DFT results

With DFT-r2SCAN, we obtain for a Ga-on-B substitution (GaB) in zinc blende boron phosphide [F-43m] a Ga–P nearest-neighbour bond length for charge 0 of 2.17 Å and a displacement of Ga from the lattice site in charge state 0 of 0.02 Å.